{"formula": "TaW2S4Se2", "sg": "P3m1", "case": "+2.25% biaxial strain in the (0001) plane, other dimensions held", "xc": "r²SCAN", "calculated energy gap [eV]": 0.00}
{"formula": "Ni6Au2SnPb11", "sg": "Pm", "xc": "HSE06", "calculated energy gap [eV]": 0.00}